Calculated properties

At the HSE06-D3(BJ)//r2SCAN+rVV10 level, the reaction [C4H9O3P]H* + Hf(MeCp)2Me(OMe) → [C4H9O3P]Hf(MeCp)2(OMe)* + CH4 (Hf(MeCp)2Me(OMe) = methoxo(methyl)bis(methylcyclopentadienyl)hafnium) at a full inhibitor layer of butylphosphonic acid (bound by BuPO3H2 + OH* → PC4H10O3* + H2O; 3.4 per nm²), less one molecule per cell, on amorphous SiO₂ with 4.1 OH/nm² (1.45 nm² cell) (remark: not checked against measurements; one patch of a glass that a learned potential made; the slab has a lower form) shows an energy change of reaction from isolated reactants to adsorbed products of -2.22 eV and a ΔEr for non-interacting reactants going to non-interacting products of -2.02 eV.
At the PBEsol + transition-state theory with r2SCAN vibrations level, Ti-Si divacancy in TiSi [Pnma] (remark: the same calculation in r2SCAN missed its lab check on diffusion in compounds) shows a log10 of the defect diffusion coefficient along the c axis in cm²/s at 300 °C of -17.1.
According to r2SCAN with HSE06 band edges + a polaron self-interaction correction, F replacing O (F_O) in PZT 50/50 [R3m] (on the 9b site with 1 Ti + 1 Zr neighbours at a mean 2.05 Å, in the growth that favours it most, with chemical potentials relative to the elements of -3.87 eV for F and -2.49 eV for O) (remark: not converged with the cell's size; not checked against measurements) has an energy of formation for net charge 0 with the electron chemical potential at the VBM of 1.29 eV.
According to HSE06 on r2SCAN+rVV10 geometries, polar orthorhombic HfO₂ (space group 29) with cation-site Al at 6.25% and compensating O vacancies on 1.56% of the O sublattice ((111) film at -2% biaxial strain, one quasi-random Hf30Al2O63 cell, uniform polarization reversal with oxygen crossing the cation planes, through Pbcm) (remark: the polar phase is strongly distorted) has a theoretical VBM–CBM gap (at the transition state) of 5.2 eV.
At the HSE06 on r2SCAN+rVV10 geometries level, a 5-layer stack of WSe2 in AbA CaC BcB CaC AcA stacking (sites lettered from the bottom, anions in capitals) (remark: not checked against measurements) shows a theoretical VBM–CBM gap of 1.6 eV.
At the r²SCAN level, an O vacancy holding one H (charge +1) in amorphous In-Ga-Zn oxide (In:Ga:Zn = 1:2:1) (remark: not checked against measurements; a learned potential made the glass; without the cell's charged background, about 0.2 eV higher per unit of positive charge; with the core hole its sign may differ; some sites include a lasting rearrangement of the glass) shows an initial-state O 1s binding energy shift (averaged over O atoms within 4 Å of the defect, relative to the same atoms in the defect-free structure, mean of 12 sites) of 0.08 eV, an initial-state O 1s binding energy shift (averaged over O atoms within 4 Å of the defect, relative to the same atoms in the defect-free structure, minimum of 12 sites) of -0.10 eV and a ΔBE(O 1s) (initial state, with defect minus without for the same atoms, mean over O at r ≤ 4 Å from the defect, max over 12 sites) of 0.21 eV.
According to LDA, Ga/Y co-substituted wurtzite AlN with cation-site fractions of 16.7% Ga and 16.7% Y (stress-free, one quasi-random Al32Ga8Y8N48 cell) (remark: the same calculation in r2SCAN+rVV10 missed its lab check) has a thickness coupling coefficient kt² of 9.9 %.
According to ωB97M-V/SMD//B3LYP-D4, the aqueous cleavage of the Si-N bond of Si(NH2)2F-NHSiH3 (a cluster model of silicon nitride) by acid hydrolysis with H3O⁺ (6 further explicit waters, etchant at 1 mol/L, associative path) (remark: this method missed its lab check) has a Gibbs energy ΔG of the post-reactive complex relative to the reactants at infinite separation (25 °C) of -101.9 kJ/mol.